Computed values

## Ti2Al3, film, in (100) orientation,, about 8 Å thick ({110} on the underlying cubic axes)
DFT (r2SCAN) results
work function: 3.66 eV

## Ti5AlPb2(101) surface (I4/mcm), 6.9 Å film
WC results
work function: 3.44 eV

## BaIrRhP2(100) surface (I-4m2), 7.8 Å film
r2SCAN+SOC results
remark: doubtful: the cells may differ in a second way, such as a distortion that only some of them made, so their differences needn't come from the stated change
work function: 3.83 eV

## Ba2AgIn2(010) surface (C2/m), 10.4 Å film
HISS results
work function: 2.91 eV

## ordered W0.5Mo0.5, film, in (111) orientation,, about 7 Å thick, with Nb for the outermost W
DFT (PBEsol) results
work function: 3.61 eV

## Zr3Pt2AuAl3(10-10) surface (P-62m), 5.9 Å film
DFT (LDA) results
work function: 3.36 eV

## BaNiGa2(11-20) surface (R-3m), 10.4 Å film
DFT (r2SCAN) results
work function: 2.96 eV

## RuCoNi(010) surface (Pmm2), 5.3 Å film
vdW-DF-cx results
work function: 4.67 eV

## AgAl(100) surface (P4/mmm), 12.8 Å film
hybrid DFT (HSE06) results
work function: 4.11 eV

## Ba8Ca (I4/mmm), (110) surface, 9.0 Å film
DFT (PBEsol) results
work function: 2.38 eV

## WAg (Cmme), (100) surface, 4.7 Å film
DFT (PBEsol) results
work function: 4.33 eV

## CeAl, film, in (110) orientation,, about 9 Å thick, with Y for the outermost Ce
PBEsol+SOC results
work function: 3.19 eV

## Ga3Bi(0001) surface (P6_3/mmc), 11.5 Å film
DFT (r2SCAN) results
work function: 4.24 eV

## Be2Ru (P63/mmc), (10-10) surface, 3.7 Å film
r2SCAN+SOC results
work function: 4.61 eV

## HfVGe(100) surface (P4/nmm), 11.0 Å film
hybrid DFT (HSE06) results
work function: 4.15 eV

## Zr6AuAg(100) surface (I4/mmm), 4.5 Å film
hybrid DFT (HSE06) results
work function: 3.90 eV